First-principles data

Crystal; Symmetry; System; Theory; Electron effective mass [m_e]
Li4SrSe2Br2; P4/mmm, tetragonal; -; r2SCAN; 0.65
Cs2AgBiIBr5; I4mm, tetragonal; under an applied pressure of 6 GPa; PBE; 0.26
ordered Sc0.5In0.5N; P4/mmm, tetragonal; -; PBEsol; 0.11
ordered W0.5Mo0.5Te2; P-6m2, hexagonal; -; rev-vdW-DF2; 0.46